Simulation summary

hybrid DFT (HSE06) predicts that the Ag–Sn complex (Ag(Zn)–Sn(Zn)) in ZnO (charge +2, spin 1/2, about C1 symmetry, nucleus: Zn with 4 O at 1.96 to 1.98 Å, 3.44 Å from the atom with the most spin) has a quadrupole coupling constant of ⁶⁷Zn of 2.90 MHz, a η_EFG of 0.74, a Voronoi atomic spin population ρ of 0.002 electrons, an integrated s spin density inside the atomic PAW sphere of -0.001 electrons, a p-projected spin magnetization within the atom's PAW sphere of -0.001 electrons and a d contribution to the site's PAW-sphere spin magnetisation of 0.005 electrons.